Task: estimate the r2SCAN+rVV10 result for a neutral Si-site vacancy (V_Si) in tetragonal Y3Si2 (yttrium silicide) (space group P4/mbm, No. 127) (Y-rich limit, 30-atom supercell).
Answer: defect formation enthalpy ΔHf 0.69 eV

Task: estimate the DFT (LDA) result for a neutral Ga-site vacancy (V_Ga) in cubic Sc-Ni-Ga compound ScNi4Ga (space group F-43m, No. 216) (24-atom supercell, elemental reference states) (remark: doubtful: it includes the strain energy of another functional's geometry).
Answer: defect formation enthalpy ΔHf 2.44 eV

Task: estimate the DFT-r2SCAN result for a neutral Ag vacancy (next to 10 Ag and 2 Pd) in PdAg8 (space group I4/mmm) (27-atom cell, Pd-rich).
Answer: defect formation enthalpy ΔHf 0.98 eV

Task: estimate the rev-vdW-DF2 result for a neutral Zr-on-Si antisite (Zr_Si) (site 4 of 4) in monoclinic NbZr3Si4C8 (space group Pm, No. 6) (32-atom supercell, elemental reference states) (remark: doubtful: it includes the strain energy of another functional's geometry).
Answer: defect formation enthalpy ΔHf 0.12 eV

Q: What does DFT-HSE06 give for a neutral Ir-on-Te antisite (Ir_Te) in orthorhombic IrAsTe (space group Pmn2_1, No. 31) (24-atom supercell, elemental reference states) (remark: doubtful: it includes the strain energy of another functional's geometry)?
A: The defect formation enthalpy ΔHf is 3.37 eV.

Task: estimate the r2SCAN+SOC result for a neutral Ru-on-vanadium antisite (Ru_V) (site 1 of 2) in monoclinic V-Ru-Ir compound V2Ru3Ir3 (space group Pm, No. 6) (32-atom supercell, elemental reference states) (remark: doubtful: it includes the strain energy of another functional's geometry).
Answer: defect formation enthalpy ΔHf 0.75 eV

Task: estimate the r2SCAN+rVV10 result for neutral interstitial B (B_i) in tetragonal YbNi2Ge2 (ytterbium nickel germanide) (space group I4/mmm, No. 139) (25-atom supercell, elemental reference states).
Answer: defect formation enthalpy ΔHf 1.52 eV

Q: What does DFT-PBEsol give for a neutral Hf-site vacancy (V_Hf) (next to 3 Co, 1 Ni and 6 Si) in trigonal Hf3Co2NiSi3 (hafnium cobalt nickel silicide) (space group P3m1, No. 156) (36-atom supercell, elemental reference states)?
A: The defect formation enthalpy ΔHf is 2.62 eV.

Q: What does vdW-DF-cx give for a neutral Al-site vacancy (V_Al) in tetragonal Ru-Cu-Al compound RuCuAl4 (space group I4/mmm, No. 139) (24-atom supercell, elemental reference states) (remark: doubtful: it includes the strain energy of another functional's geometry)?
A: The defect formation enthalpy ΔHf is 1.39 eV.

Task: estimate the DFT-PBEsol result for a neutral Ni-site vacancy (V_Ni) (4-fold site) in tetragonal Zr2CoNi3Si4 (zirconium cobalt nickel silicide) (space group P-4m2, No. 115) (40-atom supercell, elemental reference states).
Answer: defect formation enthalpy ΔHf 1.96 eV

Q: What does PET-OMAD-S (machine-learned potential) give for a neutral Zn-on-Ti antisite (Zn_Ti) in tetragonal Ti-Pd-Zn compound Ti4Pd4Zn (space group I4/mmm, No. 139) (27-atom supercell, elemental reference states)?
A: The defect formation enthalpy ΔHf is 0.12 eV.

Q: What does DFT-HSE06 give for a neutral S-on-Se antisite (S_Se) (site 5 of 5) in trigonal Zn4Be2SSe5 (space group P3m1, No. 156) (48-atom supercell, elemental reference states)?
A: The defect formation enthalpy ΔHf is -0.07 eV.

Q: What does MACE-MPA-0 (machine-learned potential) give for a neutral O-site vacancy (V_O) in tetragonal CdGa2O4 (cadmium gallium oxide) (space group P-42m, No. 111) (28-atom supercell, elemental reference states)?
A: The defect formation enthalpy ΔHf is 4.14 eV.

Q: What does SOGGA11 give for a neutral O-site vacancy (V_O) (3-fold site) in rhombohedral NiBaSe2O8 (space group R-3, No. 148) (36-atom supercell, elemental reference states) (remark: doubtful: it includes the strain energy of another functional's geometry)?
A: The defect formation enthalpy ΔHf is 0.32 eV.

Task: estimate the DFT-PBEsol result for a neutral Te vacancy (site 3 of 5) in Pb4Sn3Se2Te5 (space group Cm) (42-atom cell, from the pure elements).
Answer: defect formation enthalpy ΔHf 2.19 eV

Q: What does DFT-r2SCAN give for a neutral Ta-on-Ti antisite (Ta_Ti) (site 2 of 3) in tetragonal Ti-Ta-Nb-Ru compound Ti3Ta2NbRu6 (space group I4mm, No. 107) (24-atom supercell, elemental reference states)?
A: The defect formation enthalpy ΔHf is 1.19 eV.

Task: estimate the DFT (LDA) result for a neutral Pd-on-Se antisite (Pd_Se) (site 3 of 3) in monoclinic Ta2PdSe6 (tantalum palladium selenide) (space group C2/m, No. 12) (27-atom supercell, elemental reference states) (remark: doubtful: it includes the strain energy of another functional's geometry).
Answer: defect formation enthalpy ΔHf 1.80 eV

Q: What does DFT-HSE06 give for a neutral N-site vacancy (V_N) (site 8 of 8) in monoclinic Y3Sc2In3N8 (yttrium scandium indium nitride) (space group Cm, No. 8) (32-atom supercell, elemental reference states) (remark: doubtful: it includes the strain energy of another functional's geometry)?
A: The defect formation enthalpy ΔHf is 2.72 eV.

Task: estimate the optPBE-vdW result for a neutral Ni-site vacancy (V_Ni) in tetragonal Ta-Rh-Ni compound TaRh2Ni (space group P4/mmm, No. 123) (32-atom supercell, elemental reference states) (remark: doubtful: it includes the strain energy of another functional's geometry).
Answer: defect formation enthalpy ΔHf 2.03 eV

Q: What does DFT-PBEsol give for a neutral Sc-on-Sn antisite (Sc_Sn) in hexagonal Sc3SnN2 (scandium tin nitride) (space group P6_3/mmc, No. 194) (36-atom supercell, elemental reference states)?
A: The defect formation enthalpy ΔHf is 1.92 eV.

Q: What does DFT-HSE06 give for a neutral In-site vacancy (V_In) (site 2 of 4) in monoclinic Al3In4AsSb6 (space group Cm, No. 8) (42-atom supercell, elemental reference states) (remark: doubtful: it includes the strain energy of another functional's geometry)?
A: The defect formation enthalpy ΔHf is 3.09 eV.

Task: estimate the DFT-HSE06 result for a neutral Al-site vacancy (V_Al) (site 4 of 8) in monoclinic Al8PAs5Sb2 (space group Cm, No. 8) (32-atom supercell, elemental reference states) (remark: doubtful: it includes the strain energy of another functional's geometry).
Answer: defect formation enthalpy ΔHf 3.91 eV

Task: estimate the DFT-r2SCAN result for a neutral Se-on-Pt antisite (Se_Pt) in a sheet of MnPt2Se6 (manganese platinum selenide) (27-atom supercell, elemental reference states).
Answer: defect formation enthalpy ΔHf 2.00 eV

Q: What does DFT-HSE06 give for a neutral Pd-on-As antisite (Pd_As) in trigonal BaLaPd2As2 (barium lanthanum palladium arsenide) (space group P-3m1, No. 164) (24-atom supercell, elemental reference states) (remark: doubtful: it includes the strain energy of another functional's geometry)?
A: The defect formation enthalpy ΔHf is 2.15 eV.